DFT results

| Crystal | Symmetry | Theory | Remark | Heat of formation [eV per atom] |
|---|---|---|---|---|
| Al<sub>3</sub>SbTe<sub>2</sub> | I4/mmm | BLYP | doubtful: it includes the strain energy of another functional's geometry | -0.2 |